First-principles data

[r2SCAN] L21 ScNi2In, neutral Sc-site vacancy, Sc-rich: E_f = 2.30 eV
[r2SCAN] Sc5AsS4 (space group Immm, #71), neutral S-site vacancy, site 4j at 0.5 0 0.3, S-rich: E_f = 4.33 eV
[r2SCAN] hafnium copper silicide (Hf2CuSi4) (space group Cmcm, #63), neutral Hf-site vacancy, site 4c at 0 0.05 0.25, Hf-rich: E_f = 3.71 eV
[r2SCAN] tetragonal SiS2 (space group I-42d), neutral Si vacancy, Si-rich: E_f = 4.48 eV
[r²SCAN+rVV10] copper beryllium gallium telluride (CuBe2GaTe4) (space group I-42m, #121), neutral Cu-site vacancy, Cu-rich: E_f = 0.39 eV
[r2SCAN] ordered Sr0.8Ca0.2O (space group I4/m, #87), neutral Ca-site vacancy, Ca-rich: E_f = 8.47 eV
[r2SCAN] Ag, neutral Ag vacancy, Ag-rich: E_f = 0.87 eV [experiment: Ag (fcc, Fm-3m): vacancy formation energy = 1.06 eV (quenching)]
[r2SCAN] Heusler Fe2TiSn (space group Fm-3m), neutral Sn vacancy, Sn-rich (remark: ends as Fe on Sn's site beside a vacancy of Fe): E_f = 1.66 eV
[r2SCAN] Al2CTe (space group I-42d), neutral Te vacancy, Te-rich: E_f = 3.33 eV
[r2SCAN] ordered AgBSe0.5S1.5 (space group C2, #5), neutral B-site vacancy, B-rich: E_f = 2.24 eV
[r2SCAN] HoH2 (space group Fm-3m), neutral H vacancy, H-rich: E_f = 1.56 eV
[r²SCAN+rVV10] CdAl4Sb4S (space group R3m, #160), neutral Al-site vacancy, site 3a at 0 0 0.79, Al-rich: E_f = 3.11 eV
[r2SCAN] intermetallic Ca3Ni4Ga4 (space group I-43m, #217), neutral Ga-site vacancy, Ga-rich: E_f = 2.20 eV
[r2SCAN] ordered ZnSn0.5Ge0.5N2 (space group I-4, #82), neutral Zn-site vacancy, site 2c at 0 0.5 0.25, Zn-rich: E_f = 5.16 eV
[r2SCAN] intermetallic Y6Pd2Ag (space group Immm, #71), neutral Pd-site vacancy, site 4i at 0 0 0.37, Pd-rich: E_f = 2.19 eV
[r2SCAN] NdNiAl4 (space group Cmcm), neutral Al vacancy, site 4a at 0 0 0, Al-rich: E_f = 1.49 eV
[r2SCAN] intermetallic SrMg2Pt (space group Cmcm, #63), neutral Sr-site vacancy, Sr-rich: E_f = 2.31 eV
[r²SCAN+rVV10] gold tin telluride (AuSnTe) (space group P213, #198), neutral Sn-site vacancy, Sn-rich: E_f = 1.36 eV
[r2SCAN] sarcopside-type Mg3(PO4)2, neutral O-site vacancy, site 4e at 0.44 0.69 0.82, O-rich: E_f = 5.15 eV
[r²SCAN+rVV10] ordered CdTe0.5Se0.5 (space group P-4m2, #115), neutral Cd-site vacancy, Cd-rich: E_f = 2.92 eV
[r2SCAN] RhPSe (space group P213, #198), neutral Se-site vacancy, Se-rich: E_f = 3.72 eV
[r2SCAN] vanadium sulfide (V3S4) (space group C2/m, #12), neutral vanadium-site vacancy, site 2a at 0 0 0, V-rich: E_f = 2.86 eV
[r2SCAN] Sc6AsS5 (space group C2/m, #12), neutral Sc-site vacancy, site 8j at 0.25 0.33 0.75, Sc-rich: E_f = 1.24 eV
[r2SCAN] hexagonal NiSe (space group P63/mmc), neutral Se vacancy, Se-rich: E_f = 2.16 eV
[r2SCAN] wolframite-type ScTaO4 (space group P2/c, #13), neutral Sc-site vacancy, Sc-rich: E_f = 14.54 eV
[r2SCAN] sillenite-type Bi12SiO20, neutral Bi-site vacancy, Bi-rich: E_f = 5.52 eV
[r²SCAN+rVV10] silver beryllium tin selenide (Ag2BeSnSe4) (space group I-4, #82), neutral Ag-site vacancy, site 2a at 0 0 0, Ag-rich: E_f = 0.71 eV
[r²SCAN+rVV10] TaPNCl7 (space group P21/c, #14), neutral N-site vacancy, N-rich: E_f = 1.66 eV
[r2SCAN] YScO3 (space group Ibca), neutral Sc vacancy, site 8c at 0.46 0 0.25, Sc-rich: E_f = 13.32 eV
[r2SCAN] magnesium titanium nitride (MgTi3N4) (space group Cmmm, #65), neutral Mg-site vacancy, Mg-rich: E_f = 2.31 eV
[r²SCAN+rVV10] KAlH4P4O14 (space group P-1, #2), neutral O-site vacancy, site 2i at 0.31 0.78 0.34, O-rich: E_f = 3.63 eV
[r2SCAN] A-type Y2O3 (space group P-3m1, #164), neutral O-site vacancy, site 1a at 0 0 0, O-rich: E_f = 6.64 eV